Calculated properties

formula, system, theory, remark, surface stress component parallel to the 5.01 Å lattice vector (positive = tensile) [N/m], surface stress component perpendicular to the 5.01 Å axis (positive in tension) [N/m], absolute value of the shear surface stress τ_xy with x parallel to the 5.01 Å lattice vector [N/m]
vacuum-separated HfO₂ (001) slab containing 8 cation planes and constructed from the non-centrosymmetric orthorhombic structure (space group Pca2_1), "1 O²⁻ relocated to the positive face from the negative face for every 52 Å², 1 by 2 surface cell, polar direction parallel to c", r2SCAN+rVV10, not checked against measurements, 0.74, 0.80, 0.19